DFT results

cubic Cu (Fm-3m), brittle cleavage along a (100) sheet of Zr solutes occupying Cu lattice sites, 3.92 Zr per nm² or 1 per 4 primitive cells of the plane, neutral cell, cut between atomic planes 1.79 Å apart; r²SCAN (remark: not checked against measurements); relaxed cleavage energy (sum over both faces) 3.12 J m⁻²
cubic GaP (gallium phosphide) (F-43m), cleavage along the (111) plane, cut between atomic planes 2.36 Å apart, with Ga outermost on one side and P on the other; PBEsol on rescaled r²SCAN geometries (remark: not checked against measurements; may depend on the slab's thickness); relaxed W_sep (1×1 cell, total for the two surfaces) 3.19 J m⁻²; unrelaxed cleavage energy (total for both faces) 3.24 J m⁻²
hexagonal AlN (aluminum nitride) (P63mc), cleavage along the (10-11) plane, wurtzite structure, cut between atomic planes 0.39 Å apart, with Al outermost on both sides; HSE06 on r²SCAN geometries (remark: not checked against measurements; may depend on the slab's thickness); relaxed W_sep (1×1 cell, total for the two surfaces) 6.94 J m⁻²
orthorhombic PdSi (palladium silicide) (Pnma), cleavage along the (100) plane, MnP-type structure, axes b < a < c, a corrugated cut whose sides interlock by 0.03 Å, with Pd outermost on both sides; r²SCAN+rVV10 on r²SCAN geometries (remark: not checked against measurements); relaxed W_sep (1×1 cell, total for the two surfaces) 3.72 J m⁻²
hexagonal Ru (P63/mmc), brittle cleavage along a (0001) sheet of Rh solutes occupying Ru lattice sites, 3.95 Rh per nm² or 1 per 4 primitive cells of the plane, neutral cell, cut between atomic planes 2.13 Å apart; r²SCAN (remark: not checked against measurements); relaxed cleavage energy (sum over both faces) 5.52 J m⁻²
orthorhombic IrSi (iridium silicide) (Pnma), cleavage along the (101) plane, MnP-type structure, axes b < a < c, cut between atomic planes 0.98 Å apart, with Si outermost on both sides; r²SCAN+rVV10 on r²SCAN geometries (remark: not checked against measurements); relaxed W_sep (1×1 cell, total for the two surfaces) 4.60 J m⁻²; unrelaxed cleavage energy (total for both faces) 5.37 J m⁻²; critical stress σc for rigid cleavage, estimated at the r²SCAN peak-stress opening 37.9 GPa
ZnTe (F-43m), cleavage on the (111) plane, cut between atomic planes 2.65 Å apart, with Zn outermost on one side and Te on the other; PBEsol on rescaled r²SCAN geometries (remark: not checked against measurements; may depend on the slab's thickness); relaxed W_sep (1×1 cell, total for the two surfaces) 1.639 J m⁻²; unrelaxed cleavage energy (total for both faces) 1.87 J m⁻²
cubic Mo (Im-3m), brittle cleavage along a (100) sheet of Pt solutes occupying Mo lattice sites, 2.52 Pt per nm² or 1 per 4 primitive cells of the plane, neutral cell, cut between atomic planes 1.58 Å apart; r²SCAN (remark: not checked against measurements; r2SCAN probably overstates the clean faces' magnetism); relaxed cleavage energy (sum over both faces) 5.91 J m⁻²
TaSi2 (P6222), cleavage on the (0001) plane, C40 structure, cut between atomic planes 2.19 Å apart, with Ta and Si outermost on both sides; RPBE on rescaled r²SCAN geometries (remark: not checked against measurements); relaxed W_sep (1×1 cell, total for the two surfaces) 4.38 J m⁻²; unrelaxed cleavage energy (total for both faces) 4.63 J m⁻²; critical stress σc for rigid cleavage, estimated at the r²SCAN peak-stress opening 35.7 GPa
SrO (Fm-3m), cleavage on the (110) plane, cut between atomic planes 1.82 Å apart, with Sr and O outermost on both sides; r²SCAN (remark: not checked against measurements); relaxed W_sep (1×1 cell, total for the two surfaces) 2.65 J m⁻²; unrelaxed cleavage energy (total for both faces) 3.02 J m⁻²; ideal cleavage strength (rigid separation) 16.8 GPa; opening δ at σ_max 0.68 Å; unrelaxed work of separation per bond broken 0.89 eV
hexagonal ZrB2 (zirconium boride) (P6/mmm), cleavage along the (10-10) plane, AlB2-type structure, cut between atomic planes 0.91 Å apart, with B outermost on one side and Zr on the other; r²SCAN+rVV10 on r²SCAN geometries (remark: not checked against measurements; r2SCAN probably overstates the clean faces' magnetism); relaxed W_sep (1×1 cell, total for the two surfaces) 8.46 J m⁻²; unrelaxed cleavage energy (total for both faces) 9.57 J m⁻²; critical stress σc for rigid cleavage, estimated at the r²SCAN peak-stress opening 55.1 GPa
trigonal Pd-Al compound Pd2Al3 (P-3m1), cleavage along the (11-20) plane, D513 structure, cut between atomic planes 2.11 Å apart, with Pd and Al outermost on both sides; RPBE on rescaled r²SCAN geometries (remark: not checked against measurements); relaxed W_sep (1×1 cell, total for the two surfaces) 2.40 J m⁻²; unrelaxed cleavage energy (total for both faces) 2.47 J m⁻²; critical stress σc for rigid cleavage, estimated at the r²SCAN peak-stress opening 17.2 GPa